Simulation summary

ZrPd7As2 [I4/mmm], (100) surface, 8.1 Å film by DFT-PBEsol => DOS within ~0.2 eV of E<sub>F</sub> 0.488 states/eV per atom
AlB2-type YB2 [P6/mmm], (10-11) surface, 6.8 Å film by DFT-PBEsol => calculated E<sub>g</sub> 0.00 eV [experiment: bulk YB2 (P6/mmm): band gap = 0 eV (metallic, no gap)]
(100)-oriented monoclinic GaIn<sub>2</sub>Sc<sub>2</sub>N<sub>5</sub> surface [C2/m], d<sub>slab</sub> = 13.8 Å by DFT-PBEsol => work function 5.21 eV
(100)-oriented tetragonal Ga<sub>2</sub>PdPtLa surface [P4/nmm], d<sub>slab</sub> = 4.3 Å by r2SCAN+SOC => work function 3.12 eV
(10-10)-oriented hexagonal GaCu<sub>3</sub>Ca<sub>2</sub> surface [P6<sub>3</sub>/mmc], d<sub>slab</sub> = 4.6 Å by r2SCAN+D3(BJ) => DOS within ~0.2 eV of E<sub>F</sub> 0.619 states/eV per atom
(001)-oriented trirutile V<sub>2</sub>WO<sub>6</sub> surface, d<sub>slab</sub> = 12.9 Å by BEEF-vdW => DOS within ~0.2 eV of E<sub>F</sub> 0.476 states/eV per atom, electron spin polarization in an energy window around E<sub>F</sub> 80.99 %, maximum local spin moment 1.553 μ_B
Y3Ag2In [P4/mmm], (110) surface, 7.6 Å film by HSE03 => work function 3.45 eV
(111)-oriented cubic Pd<sub>3</sub>Eu surface [Pm-3m], d<sub>slab</sub> = 7.1 Å by DFT-PBEsol => ⟨d<sub>NN</sub>⟩ 2.821 angstrom, film thickness (nucleus to nucleus) 5.203 angstrom, smallest interatomic separation 2.799 angstrom
triclinic Tl<sub>8</sub>S<sub>2</sub>TeSe [P-1] by DFT-PBEsol => incompressibility 21 GPa
hexagonal SnNi<sub>6</sub>Pt [P-6m2], neutral vacancy on the Ni sublattice (VNi) (site 1 of 2), 24 atoms/cell by DFT (r2SCAN) => mean radial displacement of the defect's first coordination shell (positive outward) -0.019 angstrom, greatest distance moved by any host atom 0.159 angstrom
LaFe2Si [R-3m] by hybrid DFT (HSE06) => calculated E<sub>g</sub> 0.00 eV
monoclinic Ag<sub>2</sub>SrBaSb<sub>2</sub>Se<sub>6</sub> [Pm] by MS1 (remark: doubtful) => hole conductivity effective mass (directional harmonic mean) 0.934 m_0
orthorhombic TiGeO<sub>4</sub> [Cmmm], neutral H in an interstitial position (H<sub>i</sub>), 24 atoms/cell by DFT (LDA) (remark: doubtful) => total magnetization of the cell 0.000 μ_B, maximum local spin moment 0.000 μ_B
trigonal Mo<sub>2</sub>WS<sub>5</sub>Te [P3m1], neutral Mo on the W site (MoW), 63 atoms/cell by hybrid DFT (HSE06) => calculated widest band gap in the vicinity of the Fermi level 0.337 eV, calculated energy separation between the highest filled and lowest empty states 0.337 eV
rhombohedral BiInRb<sub>2</sub>Br<sub>6</sub> [R3], Ba-on-Rb substitution (BaRb) (site 1 of 2), on 1 of 6 sublattice sites by PET-OMat-S (machine-learned potential) => ΔE<sub>sub</sub> -0.99 eV
(11-20)-oriented trigonal PtRbCsC<sub>2</sub> surface [P3m1], d<sub>slab</sub> = 8.2 Å by rev-vdW-DF2 => CBM depth below vacuum 2.18 eV